Calculated properties

Compound & Space group & System & Theory & Result \\
\hline
sillimanite (Al2SiO5) & No. 62 & Fe_Si, on 1 of 4 sublattice sites & N12 & total spin magnetic moment of the cell 3.999 μ_B; maximum spin magnetic moment on a single atom 2.861 μ_B \\
Sc4HfTiO10 & No. 8 & neutral V_Sc (site 3 of 4), 48-atom host supercell & WC & calculated largest energy gap near the Fermi level 2.730 eV; calculated occupied-unoccupied gap 0.000 eV \\